Task: estimate the rev-vdW-DF2//r²SCAN+rVV10 result for the etch step (*Si)SiCl3 + Cl(g) → *Si• + SiCl4(g) (Cl• breaking the last Si-Si back bond; once the site has reacted with 2 HCl) on Si(111) covered by 1 ML H (one per top Si atom) (periodic surface cell, 1.15 nm² in area) (remark: not checked against measurements; its electronic state is in doubt; the path was followed in a higher electronic state; without the halogen atom's spin-orbit coupling).
Answer: ΔE_rxn (separated reactants → adsorbed products, before desorption) -2.96 eV

Task: estimate the DFT (PBEsol) result for polar orthorhombic (Pca21) HfO2 with Y on 6.25% of the cation sites and compensating vacancies on 1.56% of the O sites, with the dopants filling adjacent cation planes in turn, normal to the polar phase's b axis (stress-free, Hf30Y2O63 cell, uniform polarization reversal with oxygen crossing the cation planes, through Pbcm) (remark: not checked against measurements).
Answer: polarisation switching barrier 167.5 meV per formula unit, energy difference between the reversed and initial states at fixed dopant positions -0.1 meV per formula unit and spontaneous polarisation along c, taken as half the switched charge 66.9 μC/cm2

Q: What does PBEsol ΔSCF on r²SCAN+rVV10 geometries give for a C atom (bonded to H, N and 2 C; C-N 1.45 Å, C-C 1.52 to 1.53 Å) of gaseous N,N'-diisopropylformamidine (HiPr-fmd) (free molecule)?
A: The C 1s CEBE (vs. vacuum, calibrated to one measured line) is 291.00 eV and the C 1s binding energy shift relative to C bonded to 4 H in gas-phase CH4 is 0.16 eV.

Task: estimate the ωB97M(2)//PBE0-D3(BJ) result for the gas-phase reaction NbI4 → NbI3 + I (remark: not checked against measurements).
Answer: enthalpy of reaction at 298 K 279.0 kJ/mol

Q: What does HSE06-D3(BJ) on r²SCAN+rVV10 geometries give for a bilayer van der Waals heterostructure of SnS2 on GaSe with parallel AbbA CaB stacking (stacking listed bottom to top, anions in uppercase, layers strained to a common in-plane lattice constant) (remark: not checked against measurements)?
A: The out-of-plane potential difference (top minus bottom, in vacuum) is -11.9 mV.

Task: estimate the RPBE result for a vacant O site near the interface of SiO2 on both polar faces of Al0.25Ga0.75N (1.0 Å into the amorphous SiO2 from interface 1, the metal face, (0001), of Al0.25Ga0.75N against SiO2, total charge 0, reaction: the O vacancy + H2 → 2 H on its cations) (remark: one path at one site in one model; not checked against measurements).
Answer: ETS − EFS 1.24 eV

Task: estimate the CCSD(T)//ωB97X-D3(BJ) result for Al(CH3)2Cl + H2O2 → Al(CH3)2(OOH) + HCl (gas-phase protonolysis).
Answer: ΔH_rxn at 298 K 11.6 kJ/mol

Q: What does r²SCAN+rVV10//rev-vdW-DF2 give for CH3N(CH)CHCHNCH3(ads) → CH3NCHCH(ads) + CH3NCH(ads) on mixed-terminated (Co/Si) CoSi(100) (remark: not checked against measurements; the slab's lower magnetic state isn't used)?
A: The reaction energy at infinite separation of the adsorbed species is -0.30 eV.